We ran HSE06 ΔSCF on a Ge atom (bonded to 3 Si at 2.41 to 2.43 Å; 2.1 Å from the defect's centre; 1.9 Å into the Si0.5Ge0.5 from the interface) at a Si vacancy (charge -2; 0.7 Å into the Si0.5Ge0.5 from the interface) in a stack of pseudomorphic Si0.5Ge0.5 on Si(001) (remark: atoms' shifts narrowly missed their lab check; one small model of the interface) and found that its defect-induced shift in the Ge 2p binding energy of the same atom is -1.31 eV.